First-principles data

At the PET-OMAD-S (machine-learned potential) level, Be$_{2}$Hf$_{2}$AlSb (P$\bar{6}$m2, No. 187) (under biaxial strain of -1.6% in the (0001) plane) shows an energy relative to the unstrained cell of 5.135 meV/atom and a mean in-plane stress, positive in tension of -3.384 GPa.
At the PBEsol level, InGaNSb (P3m1) (-0.5% biaxial strain in the (0001) plane) shows a volume of 21.3 Å³ per atom.
According to PBEsol, PbSn$_{4}$SeTe$_{4}$ (I4mm, No. 107) (remark: doubtful: it includes the strain energy of another functional's geometry) has a formation energy of -0.31 eV per atom.
According to r2SCAN, HfMo$_{2}$N$_{3}$ (P$\bar{6}$m2, No. 187) ((0001) biaxial strain, ε$_{∥}$ = +2.4%, ε$_{⊥}$ = 0) has a density of states within about 0.4 eV of the Fermi level of 0.430 states/eV per atom, an energy relative to the unstrained cell of 23.86 meV/atom and a mean in-plane stress, positive in tension of 14.13 GPa.